Crystal & Symmetry & Method & Remark & ΔH$_{mix}$ relative to PbSnO$_3$ (R-3) and SrSnO$_3$ (R-3) [meV atom⁻¹] \\
\hline
SrPbSn2O6 & R3 & DFT-PBEsol & doubtful: the cell and its end members may not have kept one structure & 5.299 \\